DFT results

| Formula | Method | Remark | Result |
|---|---|---|---|
| CH₃C(C)C(C)CHCHCC(a) → CH₂C(C)C(C)CHCHCC(a) + H(a) on the Ru(0001) facet | RPBE//rev-vdW-DF2 | - | intrinsic activation energy of the surface step, from the adsorbed reactant 1.01 eV |
| the reaction SiH3F* → SiH3* + F* on Ni-terminated δ-Ni2Si(100) (axes b < a < c) | optB88-vdW//rev-vdW-DF2 | the same calculation in rev-vdW-DF2 missed its lab check; it probably has a faster way to split; only an estimate, as no saddle converged | intrinsic activation energy of the surface step, from the adsorbed reactant 0.87 eV; saddle-point energy with respect to the gaseous reactant -0.77 eV |
| (CH₃)₂NNH₂(a) → CH₃N(CH₂)NH₂(a) + H(a) on the Mo(110) facet | RPBE//rev-vdW-DF2 | - | intrinsic activation energy of the surface step, from the adsorbed reactant 0.63 eV; saddle-point energy with respect to the gaseous reactant 0.02 eV |
| reaction Ti(cyclo[CCHCHCHCH])(Cp)* → Ti(Cp)* + cyclo[CCHCHCHCH]* on Si-terminated C49-TiSi2(021) (axes a < c < b) | r²SCAN+rVV10//rev-vdW-DF2 | the same calculation in rev-vdW-DF2 missed its lab check; the surface itself rearranges | intrinsic activation energy of the surface step, from the adsorbed reactant 1.14 eV |
| CHCH₂CH₂C(a) → CCH₂CH₂C(a) + H(a) on the Ir(111) facet | RPBE//rev-vdW-DF2 | the saddle has no imaginary mode on a rigid slab | intrinsic activation energy of the surface step, from the adsorbed reactant 0.05 eV |
| splitting of adsorbed SiH₄ into adsorbed SiH₃ and one hydrogen adatom on the silicon-terminated (101̄1) plane of hexagonal MoSi₂ | optB88-vdW//rev-vdW-DF2 | the same calculation in rev-vdW-DF2 missed its lab check; the saddle is mainly another motion than the bond's breaking | intrinsic activation energy of the surface step, from the adsorbed reactant 0.30 eV; saddle-point energy with respect to the gaseous reactant 0.01 eV |
| reaction Mo((CH3)3CNH)((CH3)3CN)(NH2)* → Mo((CH3)3CN)2(NH2)* + H* on Mo/N-terminated β-Mo2N(001) | rev-vdW-DF2 | this method missed its lab check; the program warned about an electronic state; the barrier may be too low, as DFT didn't follow the whole path | intrinsic activation energy of the surface step, from the adsorbed reactant 0.79 eV |
| breakdown of CH₂CHC(O)CHCCHC already adsorbed on rhodium (111) into CH₂CHCO* and CHCCHC* | r²SCAN+rVV10//rev-vdW-DF2 | the same calculation in rev-vdW-DF2 missed its lab check; the slab's lower magnetic state isn't used | intrinsic activation energy of the surface step, from the adsorbed reactant 1.17 eV |
| the reaction Al(C2H5)2(EtCp)* → Al(C2H5)2* + (EtCp)* on Al/Co-terminated CoAl(110) | RPBE//rev-vdW-DF2 | may include the slab's own magnetism | intrinsic activation energy of the surface step, from the adsorbed reactant 0.19 eV; saddle-point energy with respect to the gaseous reactant -0.38 eV |